Calculated properties

[hybrid DFT (HSE06)] monoclinic La2Mn2CGe2 in C2/m, #12, (0 1 0) surface, film 10.2 angstroms in thickness: calculated electronic band gap = 0.00 eV